Calculated properties

MnP-type RhAs, (100) surface, 8.4 Å slab
functional: TM
electronic density of states near the Fermi level (within about 0.2 eV): 0.628 states/eV per atom

Ba-Ag-Sn compound BaAg2Sn2 in No. 139, (100) surface, 9.6 Å slab
functional: r²SCAN+SOC
electronic density of states near the Fermi level (within about 0.2 eV): 0.413 states/eV per atom

Co-Pt compound CoPt5 in No. 65, (010) surface, 5.8 Å slab
functional: r2SCAN
electronic density of states near the Fermi level (within about 0.2 eV): 0.834 states/eV per atom
maximum local spin moment: 2.378 μB

Ti-Mo-Ni compound Ti4MoNi in No. 123
functional: r2SCAN
electronic density of states near the Fermi level (within about 0.2 eV): 1.387 states/eV per atom

MgIrRhAl in F-43m, (110) surface, 10.7 Å film
functional: PBEsol
remark: doubtful
electronic density of states near the Fermi level (within about 0.2 eV): 0.464 states/eV per atom

lutetium copper silicide (LuCuSi) in No. 194, (11-20) surface, 8.1 Å slab
functional: r²SCAN+SOC
remark: doubtful
electronic density of states near the Fermi level (within about 0.2 eV): 0.306 states/eV per atom

Ba2Ca3Ag2 in C2/m, (110) surface, 8.4 Å film
functional: HSE12s
electronic density of states near the Fermi level (within about 0.2 eV): 0.884 states/eV per atom

TiRuRhZn in F-43m
functional: HSE06
electronic density of states near the Fermi level (within about 0.2 eV): 0.492 states/eV per atom
Fermi-surface average of v_F: 5.518 10⁵ m/s